With r2SCAN ΔSCF, we obtain for an In atom (neighbours O at 2.16, 2.19, 2.19 and 2.20 Å; H at 1.82 Å; nearest metal Ga at 3.37 Å; 1.82 Å from the defect) at interstitial H (charge -1; as H on metal; nearest metals In at 1.8 Å, Zn at 2.2 Å, In at 2.8 Å, In at 3.2 Å and In at 3.2 Å) in amorphous indium gallium zinc oxide with an atomic ratio of In:Ga:Zn = 10:1:1 (remark: not checked against measurements; a learned potential made the glass; usually not the lowest form at this charge; includes a lasting rearrangement of the glass; without the cell's charged background, about 0.2 eV higher per unit of positive charge) an In 3d core-level binding energy shift relative to the In average in the defect-free film of 0.08 eV.
With r2SCAN ΔSCF, we obtain for an In atom (neighbours O at 2.18, 2.20, 2.21, 2.26 and 2.47 Å; H at 1.78 Å; nearest metal Zn at 3.24 Å; 1.78 Å from the defect) at an O vacancy holding two H (charge 0; as two H on metals; the missing O was bonded to 1 In, 1 Ga and 1 Zn; nearest metals Zn at 2.1 Å, Ga at 2.2 Å, In at 2.6 Å, Ga at 2.8 Å and Zn at 3.1 Å) in amorphous In-Ga-Zn oxide (In:Ga:Zn = 1:4:1) (remark: not checked against measurements; a learned potential made the glass) an In 3d core-level binding energy shift relative to the In average in the defect-free film of -0.27 eV.
With r2SCAN ΔSCF on HSE06 geometries, we obtain for an In atom (bonded to 4 O at 2.04 to 2.11 Å; 1.4 Å from the defect's centre; at the interface) at an O vacancy with added 2 H (charge +2; 1.1 Å into the amorphous SiO2 from the interface) in a stack of SiO2 on InGaZnO4 (both amorphous, model 2) (remark: atoms' shifts narrowly missed their lab check; one small model of the interface; a final state kept from drawing electrons into an empty level) an In 3d core-level shift relative to the same atom in the defect-free structure of 1.52 eV.
Calculations on an In atom (with a share of the trapped electrons; neighbours O at 2.14, 2.18, 2.19, 2.19 and 2.38 Å; nearest metal In at 2.79 Å; 2.05 Å from the defect) at an O vacancy (charge 0; the missing O was bonded to 4 In; nearest metals In at 2.0 Å, In at 2.1 Å, In at 2.5 Å, In at 2.7 Å and Ga at 3.4 Å) in amorphous indium gallium zinc oxide with an atomic ratio of In:Ga:Zn = 4:1:1 with HSE06 ΔSCF on r2SCAN geometries (remark: not checked against measurements; a learned potential made the glass) yield an In 3d core-level binding energy shift relative to the In average in the defect-free film of -0.26 eV.
With HSE06 ΔSCF on r2SCAN geometries, we obtain for Li_{In} in InP (charge -2, atom: In with 4 P at 2.52 to 2.58 Å, 4.1 Å from the defect) (remark: such values missed their lab check, which had only other elements; one k-point can split like atoms by about 0.3 eV) an In 3d core-level shift relative to the perfect crystal of -0.59 eV.
Calculations on an In atom (with a share of the trapped electrons; neighbours O at 2.08, 2.30, 2.33, 2.39 and 2.41 Å; nearest metal In at 2.92 Å; 2.48 Å from the defect) at interstitial H (charge -1; as a hydroxyl; nearest metals In at 2.5 Å, In at 2.5 Å, In at 2.5 Å, Ga at 2.9 Å and Ga at 3.1 Å) in a-In-Ga-O (cation ratio In:Ga = 1:2) with LAK ΔSCF on r2SCAN geometries (remark: not checked against measurements; a learned potential made the glass; metals trap two of the electrons, and in HSE06 such forms are almost never as stable as charge +1; includes a lasting rearrangement of the glass; without the cell's charged background, about 0.2 eV higher per unit of positive charge) yield an In 3d core-level binding energy shift relative to the In average in the defect-free film of -0.56 eV.
With LAK ΔSCF on r2SCAN geometries, we obtain for an In atom (with a share of the trapped electrons; neighbours O at 2.11, 2.21, 2.23 and 2.24 Å; nearest metal In at 2.81 Å; 2.28 Å from the defect) at an O vacancy holding one H (charge -1; as H on metal; the missing O was bonded to 4 In; nearest metals In at 2.0 Å, In at 2.3 Å, In at 2.3 Å, In at 2.3 Å and In at 3.6 Å) in a-In-Ga-O (cation ratio In:Ga = 3:1) (remark: not checked against measurements; a learned potential made the glass; it may ionize in a larger cell; metals trap two of the electrons, and in HSE06 such forms are almost never as stable as charge +1; without the cell's charged background, about 0.2 eV higher per unit of positive charge) an In 3d core-level binding energy shift relative to the In average in the defect-free film of -0.63 eV.
With LAK ΔSCF on r2SCAN geometries, we obtain for an In atom (with a share of the trapped electrons; neighbours O at 2.09, 2.20 and 2.21 Å; nearest metal In at 2.80 Å; 2.71 Å from the defect) at interstitial H (charge -1; as a hydroxyl; nearest metals Ga at 2.3 Å, Ga at 2.6 Å, In at 2.7 Å, Ga at 2.8 Å and Ga at 3.1 Å) in a-In-Ga-O (cation ratio In:Ga = 1:5) (remark: not checked against measurements; a learned potential made the glass; metals trap two of the electrons, and in HSE06 such forms are almost never as stable as charge +1; without the cell's charged background, about 0.2 eV higher per unit of positive charge) an In 3d core-level binding energy shift relative to the In average in the defect-free film of -0.60 eV.
Calculations on an In atom (with a share of the trapped electrons; neighbours O at 2.18, 2.20, 2.29, 2.33 and 2.41 Å; nearest metal In at 3.11 Å; 1.89 Å from the defect) at an O vacancy with one H 2.6 Å away (charge -1; as H on metal; the missing O was bonded to 2 In and 1 Zn; the metals nearest to the vacant site are In at 1.5 Å, In at 1.9 Å, Zn at 3.3 Å, Zn at 3.4 Å and Zn at 3.5 Å) in low-density amorphous InGaZnO4 (5.53 g/cm³) with HSE06 ΔSCF on r2SCAN geometries (remark: not checked against measurements; a learned potential made the glass; the structure isn't a minimum in HSE06; metals trap two of the electrons, and in HSE06 such forms are almost never as stable as charge +1; without the cell's charged background, about 0.2 eV higher per unit of positive charge) yield an In 3d core-level binding energy shift relative to the In average in the defect-free film of 0.03 eV.
With LAK ΔSCF on r2SCAN geometries, we obtain for an In atom (neighbours O at 2.13, 2.15, 2.22, 2.36 and 2.64 Å; H at 1.70 Å; nearest metal Zn at 2.87 Å; 1.7 Å from the defect) at interstitial H (charge -1; as H on metal; nearest metals In at 1.7 Å, Ga at 2.5 Å, Ga at 3.1 Å, Ga at 3.1 Å and In at 3.2 Å) in amorphous In-Ga-Zn oxide (In:Ga:Zn = 1:2:1) (remark: not checked against measurements; a learned potential made the glass; usually not the lowest form at this charge; without the cell's charged background, about 0.2 eV higher per unit of positive charge) an In 3d core-level binding energy shift relative to the In average in the defect-free film of -0.26 eV.
Calculations on an In atom (neighbours O at 2.12, 2.13, 2.15 and 2.18 Å; H at 1.79 Å; nearest metal Zn at 3.09 Å; 1.79 Å from the defect) at an O vacancy holding one H (charge +1; as H on metal; the missing O was bonded to 2 In and 1 Zn; nearest metals Zn at 1.8 Å, In at 2.1 Å, In at 2.6 Å, In at 3.7 Å and Zn at 3.8 Å) in a-In-Zn-O (cation ratio In:Zn = 2:1) with HSE06 ΔSCF on r2SCAN geometries (remark: not checked against measurements; a learned potential made the glass; includes a lasting rearrangement of the glass; without the cell's charged background, about 0.2 eV higher per unit of positive charge) yield an In 3d core-level binding energy shift relative to the In average in the defect-free film of 0.23 eV.
With r2SCAN ΔSCF, we obtain for an In atom (neighbours O at 2.02, 2.14, 2.23 and 2.36 Å; H at 1.75 Å; nearest metal In at 3.16 Å; 1.75 Å from the defect) at an O vacancy with one H 2.1 Å away (charge -1; as H on metal; the missing O was bonded to 3 In; the metals nearest to the vacant site are In at 1.7 Å, In at 1.8 Å, In at 2.2 Å, In at 3.6 Å and In at 3.9 Å) in a-In-Zn-O (cation ratio In:Zn = 5:1) (remark: not checked against measurements; a learned potential made the glass; the structure isn't a minimum in HSE06; metals trap two of the electrons, and in HSE06 such forms are almost never as stable as charge +1; without the cell's charged background, about 0.2 eV higher per unit of positive charge) an In 3d core-level binding energy shift relative to the In average in the defect-free film of 0.07 eV.
Calculations on the H_{i}–In_{Cd} center in CdTe (charge 0, atom: In with 1 H at 1.78 Å and 4 Te at 2.83 to 3.57 Å, part of the defect) with PBEsol ΔSCF on r2SCAN geometries (remark: such values missed their lab check, which had only other elements) yield an In 3d BE shift referenced to the indium-on-cadmium defect with charge +1 of -0.76 eV.
With HSE06 ΔSCF on r2SCAN geometries, we obtain for a metal with a share of the trapped electrons at interstitial H (charge -1; with two electrons trapped on metals) in amorphous In-Ga-Zn oxide (In:Ga:Zn = 1:1:2) (remark: not checked against measurements; a learned potential made the glass; without the cell's charged background, about 0.2 eV higher per unit of positive charge; most sites may ionize in a larger cell; some sites aren't minima in HSE06; most sites include a lasting rearrangement of the glass; most sites are probably less stable than at charge +1) a mean In 3d core-level binding-energy shift over 29 In sites (relative to the In mean in the defect-free film) of -0.59 eV, a minimum In 3d core-level binding-energy shift over 29 In sites (relative to the In mean in the defect-free film) of -1.40 eV, an In 3d BE shift vs. the defect-free film's In mean (highest of 29 sites occupied by In) of 0.01 eV, a mean In 3d core-level binding-energy shift over the 9 sites bonded to 3 O (relative to the In mean in the defect-free film) of -0.45 eV, a mean In 3d core-level binding-energy shift over the 14 sites bonded to 4 O (relative to the In mean in the defect-free film) of -0.60 eV and a mean In 3d core-level binding-energy shift over the 5 sites bonded to 5 O (relative to the In mean in the defect-free film) of -0.77 eV.
With r2SCAN ΔSCF, we obtain for an In atom (with a share of the trapped electrons; neighbours O at 2.03, 2.16 and 2.19 Å; nearest metal Zn at 2.69 Å; 1.64 Å from the defect) at an O vacancy with one H 3.5 Å away (charge -1; as H on metal; the missing O was bonded to 2 In and 1 Zn; the metals nearest to the vacant site are In at 1.6 Å, Zn at 1.7 Å, Zn at 1.8 Å, In at 3.6 Å and Zn at 4.0 Å) in amorphous indium gallium zinc oxide with an atomic ratio of In:Ga:Zn = 2:1:2 (remark: not checked against measurements; a learned potential made the glass; metals trap two of the electrons, and in HSE06 such forms are almost never as stable as charge +1; without the cell's charged background, about 0.2 eV higher per unit of positive charge) an In 3d core-level binding energy shift relative to the In average in the defect-free film of 0.08 eV.
Calculations on an In atom (with a share of the trapped electrons; neighbours O at 2.18, 2.19, 2.28, 2.31 and 2.52 Å; nearest metal In at 2.91 Å; 1.89 Å from the defect) at an O vacancy with one H 2.5 Å away (charge -1; as H on metal; the missing O was bonded to 2 In, 1 Ga and 1 Zn; the metals nearest to the vacant site are In at 1.8 Å, In at 1.9 Å, In at 2.7 Å, In at 3.3 Å and Ga at 3.6 Å) in amorphous indium gallium zinc oxide with an atomic ratio of In:Ga:Zn = 5:1:3 with LAK ΔSCF on r2SCAN geometries (remark: not checked against measurements; a learned potential made the glass; it may ionize in a larger cell; metals trap two of the electrons, and in HSE06 such forms are almost never as stable as charge +1; without the cell's charged background, about 0.2 eV higher per unit of positive charge) yield an In 3d core-level binding energy shift relative to the In average in the defect-free film of -0.39 eV.
With LAK ΔSCF on r2SCAN geometries, we obtain for an In atom (with a share of the trapped electrons; neighbours O at 2.14, 2.15, 2.18 and 2.32 Å; nearest metal Ga at 2.59 Å; 2.27 Å from the defect) at an O vacancy holding one H (charge -1; as H on metal; the missing O was bonded to 2 In, 1 Ga and 1 Zn; nearest metals Zn at 2.0 Å, Ga at 2.1 Å, In at 2.3 Å, In at 2.5 Å and In at 3.2 Å) in amorphous indium gallium zinc oxide with an atomic ratio of In:Ga:Zn = 3:1:1 (remark: not checked against measurements; a learned potential made the glass; it may ionize in a larger cell; metals trap two of the electrons, and in HSE06 such forms are almost never as stable as charge +1; without the cell's charged background, about 0.2 eV higher per unit of positive charge) an In 3d core-level binding energy shift relative to the In average in the defect-free film of -0.62 eV.
Calculations on an In atom (neighbours O at 2.08, 2.10, 2.26, 2.30 and 2.61 Å; H at 1.83 Å; nearest metal In at 3.44 Å; 1.83 Å from the defect) at interstitial H (charge -1; as H on metal; nearest metals In at 1.8 Å, In at 1.9 Å, Zn at 3.0 Å, In at 3.2 Å and Ga at 3.2 Å) in amorphous indium gallium zinc oxide with an atomic ratio of In:Ga:Zn = 3:2:1 with HSE06 ΔSCF on r2SCAN geometries (remark: not checked against measurements; a learned potential made the glass; usually not the lowest form at this charge; includes a lasting rearrangement of the glass; without the cell's charged background, about 0.2 eV higher per unit of positive charge) yield an In 3d core-level binding energy shift relative to the In average in the defect-free film of 0.14 eV.
With r2SCAN ΔSCF, we obtain for an In atom (with a share of the trapped electrons; neighbours O at 2.08, 2.09 and 2.17 Å; nearest metal In at 3.04 Å; 1.5 Å from the defect) at an O vacancy (charge 0; the missing O was bonded to 2 In and 2 Zn; nearest metals In at 1.5 Å, In at 2.0 Å, Zn at 2.5 Å, Zn at 2.9 Å and Zn at 3.0 Å) in a-In-Zn-O (cation ratio In:Zn = 1:3) (remark: not checked against measurements; a learned potential made the glass; includes a lasting rearrangement of the glass) an In 3d core-level binding energy shift relative to the In average in the defect-free film of -0.59 eV.
Calculations on the Sb_{Ge}–In_{Ge} center in Ge (at the measured lattice, charge 0, atom: In with 3 Ge at 2.54 Å and 1 Sb at 2.74 Å, part of the defect) with HSE06 ΔSCF on r2SCAN geometries (remark: such values missed their lab check, which had only other elements; one k-point can split like atoms by about 0.3 eV) yield an In 3d BE shift referenced to the indium-on-germanium defect with charge -1 of 0.45 eV.
With r2SCAN ΔSCF, we obtain for an In atom (neighbours O at 2.15, 2.19, 2.20, 2.24 and 2.28 Å; H at 1.91 Å; nearest metal Zn at 3.14 Å; 1.91 Å from the defect) at an O vacancy holding two H (charge +2; as one H on metal and a hydroxyl; the missing O was bonded to 3 In; nearest metals In at 1.9 Å, In at 2.3 Å, In at 2.7 Å, Zn at 3.3 Å and Zn at 3.4 Å) in a-In-Zn-O (cation ratio In:Zn = 1:1) (remark: not checked against measurements; a learned potential made the glass; includes a lasting rearrangement of the glass; without the cell's charged background, about 0.2 eV higher per unit of positive charge) an In 3d core-level binding energy shift relative to the In average in the defect-free film of 0.13 eV.
With HSE06 ΔSCF on r2SCAN geometries, we obtain for an In atom (with a share of the trapped electrons; neighbours O at 2.09, 2.10, 2.22 and 2.26 Å; nearest metal Ga at 2.68 Å; 2.65 Å from the defect) at interstitial H (charge -1; as a hydroxyl; nearest metals Ga at 2.4 Å, Zn at 2.4 Å, In at 2.7 Å, Ga at 3.0 Å and Ga at 3.0 Å) in amorphous In-Ga-Zn oxide (In:Ga:Zn = 1:3:2) (remark: not checked against measurements; a learned potential made the glass; metals trap two of the electrons, and in HSE06 such forms are almost never as stable as charge +1; without the cell's charged background, about 0.2 eV higher per unit of positive charge) an In 3d core-level binding energy shift relative to the In average in the defect-free film of -0.63 eV.
Calculations on an In atom (with a share of the trapped electrons; neighbours O at 2.15, 2.18, 2.23 and 2.27 Å; nearest metal In at 2.77 Å; 3.96 Å from the defect) at interstitial H (charge -1; as a hydroxyl; nearest metals Ga at 2.4 Å, In at 2.5 Å, In at 2.6 Å, Ga at 2.6 Å and Ga at 2.8 Å) in a-In-Ga-O (cation ratio In:Ga = 1:1) with HSE06 ΔSCF on r2SCAN geometries (remark: not checked against measurements; a learned potential made the glass; it may ionize in a larger cell; metals trap two of the electrons, and in HSE06 such forms are almost never as stable as charge +1; includes a lasting rearrangement of the glass; without the cell's charged background, about 0.2 eV higher per unit of positive charge) yield an In 3d core-level binding energy shift relative to the In average in the defect-free film of -0.62 eV.
With HSE06 ΔSCF on r2SCAN geometries, we obtain for an In atom (with a share of the trapped electrons; neighbours O at 2.14, 2.20 and 2.38 Å; nearest metal In at 3.33 Å; 2.53 Å from the defect) at interstitial H (charge -1; as a hydroxyl; nearest metals Ga at 2.4 Å, In at 2.5 Å, In at 2.7 Å, In at 2.9 Å and In at 3.0 Å) in amorphous In-Ga oxide (In:Ga = 2:1) (remark: not checked against measurements; a learned potential made the glass; the structure isn't a minimum in HSE06; it may ionize in a larger cell; metals trap two of the electrons, and in HSE06 such forms are almost never as stable as charge +1; without the cell's charged background, about 0.2 eV higher per unit of positive charge) an In 3d core-level binding energy shift relative to the In average in the defect-free film of -1.34 eV.